DFT results

## tetragonal SrMg3TiN4 in I41/a, lanthanum incorporated on the strontium sublattice
r2SCAN with HSE06 band edges results
remark: further charges may be stable
unpaired-spin count for q = +1: 0.00
unpaired-spin count for q = 0: 1

## trigonal Bi2In2Te5 in P-3m1, (0001)-oriented surface, terminated by Te over In
r2SCAN+rVV10 results
E_surf: 0.17 J m-2

## ullmannite-type IrSbSe in P213, selenium vacancy defect
r2SCAN with HSE06 band edges results
remark: further charges may be stable
emission linewidth at 300 K for electron capture by the +1 charge state: 0.24 eV

## Mg0.25Zn0.75Se in P63mc, chemically disordered alloy
r2SCAN+rVV10 results
volume: 23.3 Å³/atom

## tetragonal Al2SiO in I-42d, (001)-oriented surface, terminated by a half layer of Al over SiO
DFT (r2SCAN) results
direction-averaged surface stress (tensile positive): 0.1 N/m

## ScMgNi in Cmcm, (001) surface, ending in ScMgNi over ScMgNi
DFT (r2SCAN) results
vertical relaxation of surface scandium (negative towards the centre of the slab): -0.05 Å
vertical relaxation of surface magnesium (negative towards the centre of the slab): 0.07 Å
vertical relaxation of surface nickel (negative towards the centre of the slab): 0.02 Å

## NiPdSi2 in P21/m, dilute As solute
DFT (r2SCAN) results
remark: it replaces Si; with a chemical potential of -0.09 eV for the replaced atom
ΔH_sol (elemental solute reference): 0.49 eV

## Ta3GaC2 in P63/mmc, (10-10) surface, ending in 0.5 Ga (out of TaGa) over Ta (out of TaC), C (out of TaC), TaGa0.5 (out of TaGa) and TaC
DFT (r2SCAN) results
E_surf: 2.13 J m-2